Li2MgBi in Fm-3m | r²SCAN+rVV10 | formation energy -0.35 eV per atom
MgSiAs$_{2}$ in Pna2$_{1}$ | r2SCAN meta-GGA | formation energy -0.42 eV per atom